Calculated properties

formula, space group, system, method, remark, result
third transition state in the aqueous cleavage of the Si-Si bond of Si(SiH3)(OH)2-SiH3 (a cluster model of silicon) by OH⁻ with N(CH3)4⁺, -, "3 further explicit waters, etchant at 1 mol/L, its parts already together, associative path; at this point: H transfer", ωB97M-V/SMD//B3LYP-D4, -, intrinsic atomic orbital (IAO) charge on the Si center 1.50 e; IAO partial charge of the leaving silicon atom -0.06 e
clean Ru(10-10) surface, -, "reaction SiMe3(NMe2) → SiMe3* + NMe2* (SiMe3(NMe2) = (dimethylamino)trimethylsilane), 0.92 nm² surface unit cell", rev-vdW-DF2//r2SCAN+rVV10, not checked against measurements; its electronic state is in doubt; r2SCAN+rVV10's magnetism here may be an artefact, "final-state energy with products adsorbed, relative to reactants at infinite separation -1.81 eV"
adsorbed nickel cluster of 2 atoms on graphene, -, lowest-energy 3D or upright configuration, r2SCAN+rVV10, -, "minimum Ni-Ni interatomic distance in the cluster 2.13 Å; d_min to surface C 2.19 Å; cluster net charge from Bader analysis 0.23 e; total Hirshfeld spin moment of the cluster 2.0 Bohr magnetons; E_adh, frozen free-cluster reference (positive = bound) 1.61 eV"
isolated Na⁰–Ar⁰ atom pair, -, "zero of energy at infinitely separated atoms, lowest electronic state obtained", scalar-relativistic MP2, not checked against measurements, pair potential V(r) at r = 0.125 Å 10074.0 eV; pair potential V(r) at r = 0.15 Å 7401.2 eV; pair potential V(r) at r = 0.2 Å 4320.8 eV; pair potential V(r) at r = 0.25 Å 2714.8 eV; pair potential V(r) at r = 0.3 Å 1820.5 eV; pair potential V(r) at r = 0.35 Å 1293.2 eV
Cu, Fm-3m, Li on Cu's site at the coherent twin boundary on (111), r2SCAN, this method missed its lab check, Δγ per 1% of sites (dilute random solution estimate) -0.2 mJ/m²
clean TiN(100), -, "reaction Ru(chd)(CO)3 → Ru(chd)(CO)2* + CO* (Ru(chd)(CO)3 = tricarbonyl(1,3-cyclohexadiene)ruthenium) at a full inhibitor layer of pyridine (bound by pyridine → C5H4N* + ½ H2; 4.5 per nm²), less one molecule per cell,, A = 1.78 nm², P = 10 Pa", transition-state theory on optB88-vdW//r2SCAN+rVV10, not checked against measurements; with estimated vibrations, "E_a(from adsorbed state, 250 °C) in the Arrhenius rate law 1.49 eV; base-10 logarithm of the unimolecular rate constant from the adsorbed state in s⁻¹ at 250 °C -3.0; base-10 logarithm of the reverse rate coefficient in s⁻¹ at 250 °C 3.9; log10 of the forward turnover frequency in s⁻¹ at 250 °C, neglecting the reverse reaction -11.5"
"I-adsorbed NiAl(110) (θ = 8.7 I/nm², initially adsorbate-free surface)", -, surface unit cell of 0.92 nm², rev-vdW-DF2//r2SCAN+rVV10, "a rebuilt layer, which a real surface needn't reach; r2SCAN+rVV10 missed its lab check on level shifts", electron work function 5.13 eV; shift in work function (ΔΦ) caused by the surface modification 0.25 eV
In-doped wurtzite Ga0.75Sc0.25N with In on 8.33% of cation sites, -, "stress-free, one Ga32Sc12In4N48 SQS, homogeneous ferroelectric reversal along the path through the layered-hexagonal nonpolar reference", r2SCAN+rVV10, -, "average anion displacement during polarization switching, measured against the cations 1.226 Å; effective charge per anion over the polarisation reversal path -3.00 e"
Ta in place of one Si atom in the top plane of the Si-terminated NiSi2(111) surface, -, Ta relaxes off the site, RPBE on rescaled rev-vdW-DF2 geometries, the same calculation in rev-vdW-DF2 missed its lab check on pure metals, "ΔE_sub (Ta from Ta(s), Si to Si(s)) 0.56 eV; segregation energy relative to the equivalent site 4.6 Å below the surface (negative if this site is favored) -0.18 eV"
zinc-blende ZnS, -, "oxygen diffusing interstitially, path: the lowest for long-range travel, charge -2", r2SCAN, it may have changed its form; not checked against measurements, "activation energy for migration in the most favorable orientation, (001) biaxial strain of +2% 1.809 eV"
a-Si3N4 with an areal density of 4.3 per nm² for NH2 and 4.3 per nm² for NH, -, "reaction N-H* + Ru(EtCp)2 → N-Ru(EtCp)* + EtCpH (Ru(EtCp)2 = bis(ethylcyclopentadienyl)ruthenium) at a full inhibitor layer of 1,2,4-triazole (bound by triazole + NH2* → C2H2N3* + NH3; 3.4 per nm²), A = 1.16 nm², P = 10 Pa", transition-state theory on r2SCAN+rVV10, not checked against measurements; its edge-sharing tetrahedra may be unusually reactive; one patch of a glass that a learned potential made; the slab has a lower form; with estimated vibrations, "lg(r_net / s⁻¹) per site, competing pathways excluded, T = 150 °C -28.8; lg(r_net / s⁻¹) per site, competing pathways excluded, T = 250 °C -23.6; lg(r_net / s⁻¹) per site, competing pathways excluded, T = 350 °C -20.0"
cobalt disilicide (CoSi2), "Fm-3m, #225", "free-standing 1.84 nm thick (111) film, atomic layers: 18, termination: Si on Co (both surfaces), as-cut outer layer spacing: 0.77 Å, adsorbate: O (ordered, top surface), coverage: 8.2 atoms/nm², temperature: 300 K, current direction: [1-21]", PBEsol on rescaled r2SCAN geometries, not checked against measurements, conductance per unit width in the ballistic limit 17.5 G₀/nm; Sharvin conductance per unit cross section G_Sh/A 0.737 ×10¹⁵ S/m²; area-normalized ballistic conductance relative to bulk 0.900; fraction of bulk conductivity at the same constant scattering time 0.672; ballistic conductance relative to the clean film along the same crystal direction 0.908
one Ca adatom on free-standing monolayer 1H-MoS2 with a 21.8° pentagon/heptagon tilt grain boundary (S-S bonded), -, -, r2SCAN+rVV10, not checked against measurements, "ΔE‡ for passage through the sheet, relative to the landing site 2.91 eV"
gas-phase reaction Al(acac)Cl2 → Al(CH3)Cl2 + CH3C(O)CHCO, -, acac: acetylacetonate, ωB97M(2)//PBE0-D3(BJ), "the same calculation in ωB97M-V missed its lab check on main-group barriers; the saddle lies below the separated products; a bond opens before this saddle, over an unknown barrier", "activation enthalpy ΔH‡ at 298 K, one step 285.3 kJ/mol"
the gas-phase dissociative ionization e⁻ + SbMe2(NHMe) → SbMe(NHMe)⁺ + CH3 + 2 e⁻, -, -, r2SCAN-D4//ωB97X-D3(BJ), not checked against measurements, "E_th (thermochemical, 0 K) 8.77 eV"
antipolar orthorhombic Pbca Hf0.5Zr0.5O2 with a calcium cation fraction of 3.12% and a compensating oxygen-vacancy concentration of 1.56% of O sites, -, "epitaxial constraint: polar phase (001), biaxial strain +2%, orientation of lowest energy for this phase, 1 SQS, Zr16Hf15CaO63", r2SCAN+rVV10, -, effective number of nearest neighbors of Ca 6.0; mean interatomic distance from Ca to its bonded neighbors 2.327 Å; effective number of nearest neighbors of Hf 6.7; mean interatomic distance from Hf to its bonded neighbors 2.139 Å; effective number of nearest neighbors of Zr 6.7; mean interatomic distance from Zr to its bonded neighbors 2.158 Å
diamond cubic Si, Fd-3m, "Ni on Si's site, in its lowest form at each charge", DD-r2SCAN, the spin is unsure, "lowest principal elastic dipole moment at charge 0 (positive sign: defect expands the lattice) -10.4 eV; intermediate principal elastic dipole component, charge 0 (sign convention: positive = expansive) -9.9 eV; largest eigenvalue of the defect force-dipole tensor at charge 0 (positive when the defect expands the lattice) 4.7 eV"
shorted metal-ferroelectric-metal structure of Pca2_1 Hf0.5Zr0.5O2(001) with Nb-terminated NbN(111) as top and bottom electrodes, -, "d = 8 cation planes, ordered cation sublattice, B1-phase NbN strained to be commensurate with the film, one domain, abrupt junctions, P referred to the cubic fluorite parent phase", LDA on r2SCAN+rVV10 geometries, the same calculation in r2SCAN+rVV10 missed its lab check; an electrode reconstructed; a band edge may be pinned at the Fermi level; includes any change in the interface's bonding, Δφ_Bn on switching P from pointing toward the electrode to pointing away from it 0.47 eV
cubic yttria, "Ia-3, #206", "N_O-V_Y, lowest-energy configuration for each charge state", r2SCAN, the supercell may bias an open shell's anisotropy; not checked against measurements, "lowest principal value of the elastic dipole tensor for q = +1, E_F = E_VBM (positive = expansive) -5.8 eV; middle of the three eigenvalues of the elastic dipole P, charge state q = +1, Fermi level pinned at the VBM, P > 0 for expansion 2.2 eV; highest elastic dipole principal value for the defect with charge +1, Fermi level at the top of the valence band (expansion positive) 2.9 eV"
OH-covered Ir(211), -, 1.09 nm² surface supercell, rev-vdW-DF2, -, "average formation energy per adsorbed species at 0.9 per square nanometre, relative to H2O and H2 in the gas phase -0.68 eV; average formation energy per adsorbed species at 3.7 per square nanometre, relative to H2O and H2 in the gas phase -0.52 eV; average formation energy per adsorbed species at 5.5 per square nanometre, relative to H2O and H2 in the gas phase -0.43 eV; average formation energy per adsorbed species at 12.8 per square nanometre, relative to H2O and H2 in the gas phase -0.23 eV; average formation energy per adsorbed species at 14.6 per square nanometre, relative to H2O and H2 in the gas phase -0.13 eV; average formation energy per adsorbed species at 16.4 per square nanometre, relative to H2O and H2 in the gas phase -0.04 eV"
a-SiO2 slab with 4.1 surface OH per nm², -, "reaction Ru(tmm)(CO)3 → Ru(tmm)(CO)2* + CO (Ru(tmm)(CO)3 = tricarbonyl(trimethylenemethane)ruthenium) at a full inhibitor layer of acetic acid (bound by AcOH + OH* → C2H3O2* + H2O; 3.4 per nm²), less one molecule per cell,, 1.45 nm² surface unit cell", r2SCAN+rVV10, not checked against measurements; one patch of a glass that a learned potential made; the slab has a lower form, "transition-state energy relative to the separated reactants 1.25 eV; activation barrier relative to the adsorbed state 1.90 eV; transition-state destabilization by the inhibitor (positive if raised), inhibited minus uninhibited surface at their respective best sites 0.22 eV; final-state energy with products adsorbed, relative to reactants at infinite separation 1.03 eV; E(separated products) − E(separated reactants) 1.31 eV"
solute B at the Σ11 (113) [1-10] symmetric tilt boundary of a bcc Mo bicrystal, -, solute coverage 1.01 atoms/nm², RPBE, the same calculation in r2SCAN missed its lab check, "E_seg at the most stable site (reference: most stable site in bulk Mo, negative = bound) -3.46 eV"
"aqueous cleavage of the Si-C bond of Si(OH)3-CH=CH2 (a cluster model of a low-k film, as made or after a plasma) by water", -, "model with 3 extra explicit waters, reacting directly in pure water without forming an adduct", r2SCAN-D4/SMD//B3LYP-D4, this method missed its lab check; a lower path may exist, activation free energy at 25 °C (largest rise from the reactants or any earlier minimum) 141.1 kJ/mol; log10 of the Eyring rate constant per bond (s⁻¹) in pure water at 25 °C -11.9
gaseous BH3(NH3)⁺, -, "doublet, cation of: amminetrihydridoboron", ωB97X-D3(BJ), -, highest Hirshfeld spin population on one terminal hydrogen atom bound to the central boron 0.22; ammine ligand spin population (Hirshfeld) 0.06